| crystal | space group | system | functional | remark | E_surf [J/m²] | experimental value |
|---|---|---|---|---|---|---|
| HfGeTe4(1 1 0) surface | Cmc2_1 | film thickness 7.7 Å | PET-OMat-S (machine-learned potential) | - | 0.5 | - |
| Cd2HgS2Se(11-20) surface | P3m1 | film thickness 6.4 Å | PET-OMat-S (machine-learned potential) | - | 0.3 | - |
| rock salt NaCl(1 1 0) surface | - | film thickness 7.9 Å | r2SCAN+D3(BJ) | doubtful: it includes the strain energy of another functional's geometry | 0.5 | NaCl (Fm-3m): surface energy = 0.3 J/m² (experimental) |
| Ir2Cu(1 0 1) surface | I4/mcm | film thickness 7.1 Å | DFT-PBEsol | - | 1.5 | - |
| FeB | Pnma | (001) surface, 7.9 Å film | DFT-PBEsol | - | 3.3 | - |
| GaAl4As4Sb | R3m | (11-20) surface, 6.1 Å film | DFT-PBE | doubtful: it includes the strain energy of another functional's geometry | 0.7 | - |
| InGaPAs(11-20) surface | R3m | film thickness 8.3 Å | PBEsol+D3(BJ) | doubtful: it includes the strain energy of another functional's geometry | 0.9 | - |
| γ-CuI(1 1 0) surface | F-43m | film thickness 6.3 Å | SevenNet-l3i5 (machine-learned potential) | - | 0.1 | - |
| InCu3O2(0001) surface | R-3m | film thickness 6.5 Å | DFT-PBEsol | - | 0.1 | - |
| CoCu(11-20) surface | P-6m2 | film thickness 6.1 Å | MEAM (force field) | - | 1.7 | - |
| Bi2Se3(0 1 0) surface | Pnma | film thickness 4.1 Å | PET-OMat-S (machine-learned potential) | - | 0.2 | - |
| chalcopyrite AgGaS2(1 1 0) surface | - | film thickness 8.2 Å | rev-vdW-DF2 | doubtful: it includes the strain energy of another functional's geometry | 0.5 | - |
| TiSi(1 0 0) surface | Cmmm | film thickness 3.6 Å | r2SCAN+rVV10 | doubtful: it includes the strain energy of another functional's geometry | 1.9 | - |
| ε-Cu3Sn | Pmmn | (100) surface, 4.3 Å film | DFT-PBE | doubtful: it includes the strain energy of another functional's geometry | 0.7 | - |
| NiCu(1 1 0) surface | C2/m | film thickness 7.1 Å | WC | doubtful: it includes the strain energy of another functional's geometry | 2.8 | - |
| Ga5P2As3(1 0 0) surface | Imm2 | film thickness 5.9 Å | DFT-PBEsol | - | 0.8 | - |
| SrSO3(0 1 0) surface | P2_1/m | film thickness 15.7 Å | vdW-DF2 | - | 0.8 | - |
| RuIrSi4(11-20) surface | R-3m | film thickness 7.7 Å | DFT-PBEsol | - | 1.6 | - |
| L12 PdCu3(1 1 1) surface | Pm-3m | film thickness 4.3 Å | SevenNet-l3i5 (machine-learned potential) | - | 1.3 | - |
| Pb3S2Se(1 0 0) surface | Imm2 | film thickness 6.5 Å | WC | doubtful: it includes the strain energy of another functional's geometry | 0.7 | - |
| L11 PtPd(11-20) surface | R-3m | film thickness 8.4 Å | DFT-PBE | - | 1.8 | - |
| MnP-type NiSi(1 0 0) surface | Pnma | film thickness 10.3 Å | DFT-PBEsol | - | 2.4 | - |
| LaMnSi2 | Cmcm | (001) surface, 4.0 Å film | DFT-PBE | - | 1.4 | - |
| Fe2PtNi(0 1 0) surface | C2/m | film thickness 5.4 Å | PET-OMat-S (machine-learned potential) | - | 2.1 | - |
| Hg3In | Pmmn | (100) surface, 11.4 Å film | DFT-PBEsol | doubtful: it includes the strain energy of another functional's geometry | 0.3 | - |
| L12 PdAu3(1 1 1) surface | Pm-3m | film thickness 4.7 Å | DFT-PBE | doubtful: the reference from which the result counts may be unsound | 0.9 | - |
| InAl2Sb3 | P3m1 | (11-20) surface, 6.6 Å film | PET-OMAD-S+D3(BJ) (machine-learned potential) | - | 0.8 | - |
| AgAlO2 | P63/mmc | (11-20) surface, 7.2 Å film | DFT-PBEsol | - | 1.4 | - |
| Ni3CuSn2(11-20) surface | P-6m2 | film thickness 6.5 Å | SevenNet-0 (machine-learned potential) | - | 0.6 | - |
| CaMnSn(1 0 0) surface | P4/nmm | film thickness 11.1 Å | DFT-PBEsol | not the ground state | 1.0 | - |
| In3PAsSb(11-20) surface | P3m1 | film thickness 6.5 Å | DFT-PBE | doubtful: it includes the strain energy of another functional's geometry | 0.4 | - |
| NbFeZn2 | P4/mmm | (110) surface, 3.9 Å film | MACE-MPA-0 (machine-learned potential) | - | 1.5 | - |